Simulation summary

We ran transition-state theory on optB88-vdW//r2SCAN+rVV10 on isopropoxodimethylaluminium adsorbed on a full inhibitor layer of aniline (bound by aniline → C6H6N* + ½ H2; 2.0 per nm²) on pristine W(110) (1.48 nm² periodic slab, gas held at 10 Pa) (remark: not checked against measurements; with estimated vibrations) and found that its log10(θ) at adsorption-desorption equilibrium for the intact molecule, 250 °C, reactions ignored is -1.5. We ran transition-state theory on optB88-vdW//r2SCAN+rVV10 on HfCl4 adsorbed on a full inhibitor layer of diethyl disulfide (bound by Et2S2 → 2 C2H5S*; 2.5 per nm²) on pristine Ru(0001) (1.57 nm² periodic slab, gas held at 10 Pa) (remark: not checked against measurements; it binds more strongly between the inhibitors; rates may be too high at low temperature; the inhibitors move aside, over an unknown barrier; with estimated vibrations) and found that its log10(θ) at adsorption-desorption equilibrium for the intact molecule, 250 °C, reactions ignored is -8.0. We ran transition-state theory on r2SCAN+rVV10 on isopropoxodimethylaluminium adsorbed on a full inhibitor layer of acetylacetone (enol) (bound by Hacac + OH* → C5H7O2* + H2O; 3.6 per nm²) on amorphous Al2O3 with 7.2 OH per nm² (1.11 nm² cell, gas at 10 Pa) (remark: not checked against measurements; one patch of a glass that a learned potential made; the slab has a lower form; with estimated vibrations) and found that its log10(θ) at adsorption-desorption equilibrium for the intact molecule, 250 °C, reactions ignored is -1.9. We ran transition-state theory on HSE06-D3(BJ)//r2SCAN+rVV10 on (cyclopentadienyl)tris(dimethylamido)hafnium adsorbed on a full inhibitor layer of butanoic acid (bound by nPrCOOH + NH2* → C4H7O2* + NH3; 4.3 per nm²) on amorphous Si3N4 with surface densities of 4.3 NH2 and 4.3 NH per nm² (1.16 nm² periodic slab, gas held at 10 Pa) (remark: not checked against measurements; one patch of a glass that a learned potential made; the slab has a lower form; with estimated vibrations) and found that its log10(θ) at adsorption-desorption equilibrium for the intact molecule, 250 °C, reactions ignored is -7.9. We ran transition-state theory on ωB97M-V//r2SCAN+rVV10 on tetrakis(tert-butoxo)hafnium adsorbed on a full inhibitor layer of bis(dimethylamino)dimethylsilane (bound by SiMe2(NMe2)2 + H* → SiC4H12N* + C2H7N; 2.1 per nm²) on amorphous SiO2 with 4.1 OH per nm² (1.45 nm² cell, gas at 10 Pa) (remark: not checked against measurements; crowded by its periodic images; one patch of a glass that a learned potential made; the slab has a lower form; with estimated vibrations) and found that its log10(θ) at adsorption-desorption equilibrium for the intact molecule, 250 °C, reactions ignored is -7.5. When MoF6 adsorbed on a full inhibitor layer of acetic acid (bound by AcOH → C2H3O2* + ½ H2; 5.6 per nm²) on bare (100) face of TiN (1.78 nm² periodic slab, gas held at 10 Pa) is calculated with transition-state theory on optB88-vdW//r2SCAN+rVV10 (remark: not checked against measurements; each molecule is taken to wait as the bound ion; its electronic state is in doubt; the adsorbed precursor is ionized, so this holds only at about one per cell; with estimated vibrations), the log10(θ) at adsorption-desorption equilibrium for the intact molecule, 400 °C, reactions ignored is -0.3. When pinacolborane adsorbed on pristine Mo(110) (1.12 nm² periodic slab, gas held at 10 Pa) is calculated with transition-state theory on r2SCAN+rVV10, the log10(θ) at adsorption-desorption equilibrium for the intact molecule, 250 °C, reactions ignored is 0.0. We ran transition-state theory on optB88-vdW//r2SCAN+rVV10 on acetylacetone (enol) adsorbed on bare Cu(111) (0.88 nm² cell, gas at 10 Pa) (remark: not checked against measurements) and found that its log10(θ) at adsorption-desorption equilibrium for the intact molecule, 250 °C, reactions ignored is -6.3.